Computed values

BaVS3 (barium vanadium sulfide) (Pm-3m), external pressure of 2 GPa
functional: PBEsol
calculated bandgap: 0.00 eV

Pb3Sb2O8 (C2/m), -1.5% (001) biaxial strain
functional: r2SCAN+rVV10
calculated bandgap: 2.31 eV

intermetallic Hf3NbCu4 (P4/mmm)
functional: PBEsol
calculated bandgap: 0.00 eV

Ba3SSe2 (P-3m1), -1% biaxial strain in the (11-20) plane
functional: TASK
calculated bandgap: 3.40 eV

intermetallic Ca8Pd6CuAg (Fmm2), -4.5% biaxial (100) strain at constant perpendicular cell length
functional: r2SCAN
calculated bandgap: 0.00 eV

MgHg3S4 (magnesium mercury sulfide) (R3m), +2.4% biaxial (0001) strain at constant perpendicular cell length
functional: evGW0@r2SCAN
calculated bandgap: 0.70 eV

anatase titanium dioxide (I41/amd), [100] axis strained by -1.5%, remaining dimensions unchanged
functional: revM06
calculated bandgap: 5.88 eV
experimental value: unstrained TiO2 (anatase, I41/amd): band gap = 3.23 eV

intermetallic Sr2Ga2Bi (Cmmm)
functional: HSE06
calculated bandgap: 0.00 eV

BaGeBr6 (Fm-3m)
functional: HSE12
calculated bandgap: 2.17 eV

C52H46O4 (P-1), external pressure of 3 GPa
functional: HSE06+D3(BJ)
calculated bandgap: 2.49 eV

cubic Mn3B7O13Br boracite, ++− spin pattern
functional: PBEsol+U
calculated bandgap: 3.52 eV

intermetallic W3MoCu2Ru10 (P4/mmm)
functional: PBEsol
calculated bandgap: 0.00 eV

Be2Zn3S3Te2 (R3m), strained +5.4% in shear between [0001] and [1-100]
functional: HSE06
calculated bandgap: 1.48 eV

Li6AsSb (P-6m2)
functional: HSE06
calculated bandgap: 0.90 eV

Cu2HgSnTe4 (copper mercury tin telluride) (I-4)
functional: LDA
calculated bandgap: 0.00 eV

alpha-carbon tetrafluoride, +1.5% biaxial (001) strain at constant perpendicular cell length
functional: rVV10
calculated bandgap: 8.95 eV